Computed values

Formula; Symmetry; Method; Calculated band gap [eV]
beryllium hydrogen carbonate; C2/c, No. 15; DFT-HSE06; 8.22